| Compound | Symmetry | System | Theory | Valence band maximum below the vacuum level [eV] |
|---|---|---|---|---|
| distrontium silicide | Pnma, No. 62 | (0 1 0) surface plane, 5.1 Å film | RPBE | 0.23 |
| ZrO2 | P42/nmc | (101) surface, 5.9 Å film | DFT (PBEsol) | 6.66 |
| potassium lutetium sulfide | R-3m, No. 166 | (11-20) surface plane, 8.0 Å film | DFT (PBE) | 4.73 |
| ordered Ge0.5Si0.5O2 | P-421m, No. 113 | (1 0 0) surface plane, 8.7 Å film | HSE06@PBE | 9.77 |
| ordered Ge0.25Si0.75 | Pmc21, No. 26 | (0 1 0) surface plane, 6.7 Å film, hydrogen-capped | HSE06@PBE | 4.96 |
| MoSSe | P-3m1, No. 164 | ultrathin sheet, 2 layers | DFT (LDA) | 6.03 |
| BaGa2As2 (barium gallium arsenide) | P21/c, No. 14 | (0 1 0) surface plane, 19.7 Å film | DFT (PBEsol) | 3.55 |
| gallium(III) nitride | - | (10-10) surface slab, about 14 Å thick, with Al for the outermost Ga | DFT (r2SCAN) | 5.64 |
| rutile hafnium dioxide | - | (0 0 1) surface plane, 14.6 Å film | HSE06@PBE | 6.82 |
| ordered In0.6Ga0.4As0.8Sb0.2 | Imm2, No. 44 | (1 0 0) surface plane, 4.2 Å film | DFT (PBEsol) | 4.92 |
| ordered Ga0.5Al0.5P | P3m1, No. 156 | (11-20) surface plane, 11.5 Å film | SCAN | 5.84 |
| silicon dioxide | - | (110) surface slab, about 12 Å thick, with Se for the outermost O | PBE0@PBE | 7.76 |